hydroxylated α-Al2O3(1-102), with 4.1 terminal OH and 4.1 bridging OH per nm², after adsorbing 0.8 HCl per nm², 1.22 nm² cell | r²SCAN+rVV10 (remark: from a provisional projection; the starting surface has a lower form) | average Cl–Al ICOHP of added Cl bonded to 1 Al -5.49 eV | ICOBI_avg (Cl–Al) for added Cl with 1 Cl–Al bonds 0.59